First-principles data

Task: estimate the r2SCAN result for an O atom (bonded to 2 In, 1 Ga and 1 Zn; to 1 In, 1 Ga and 1 Zn without the defect; 3.84 Å from the defect) at an O vacancy (charge 0; the missing O was bonded to 1 In, 1 Ga and 1 Zn; nearest metals In at 1.8 Å, Ga at 2.5 Å, Zn at 2.6 Å, Zn at 2.7 Å and In at 3.3 Å) in amorphous InGaZnO_x (In/Ga/Zn molar ratio 3/2/1) (remark: such values missed their lab check; a learned potential made the glass; it may ionize in a larger cell).
Answer: quadrupole coupling C_Q of ¹⁷O -4.13 MHz and field-gradient asymmetry η 0.51

Q: What does PBEsol on r2SCAN geometries give for titanium diffusion by exchange with a vacancy in dinickel silicide (Pnma, orthorhombic) (on Ni's site, paired with a vacancy of Ni, axes b < a < c) (remark: not checked against measurements)?
A: The solute-vacancy binding energy (positive if they attract) is 0.28 eV.

Q: What does G0W0@ωB97X-D3(BJ)//ωB97X-D3(BJ) give for gaseous V(NH2) (name: amidovanadium) (remark: not checked against measurements)?
A: The binding energy of occupied level 1 (counted from the highest, with levels of like energy grouped) is 6.6 eV, the binding energy of occupied level 2 (counted from the highest, with levels of like energy grouped) is 7.4 eV, the binding energy of occupied level 3 (counted from the highest, with levels of like energy grouped) is 7.7 eV, the binding energy of occupied level 4 (counted from the highest, with levels of like energy grouped) is 9.1 eV, the binding energy of occupied level 5 (counted from the highest, with levels of like energy grouped) is 12.4 eV and the binding energy of occupied level 6 (counted from the highest, with levels of like energy grouped) is 15.4 eV.

Q: What does r2SCAN + spin-orbit coupling give for Lu2Ni2In (Cmmm, orthorhombic) (with the a axis shorter than b) (remark: not checked against measurements)?
A: The ballistic conductance per area (across the (111) plane) is 0.668 ×10¹⁵ S/m² and the ballistic conductance per area (mean over all planes) is 0.557 ×10¹⁵ S/m².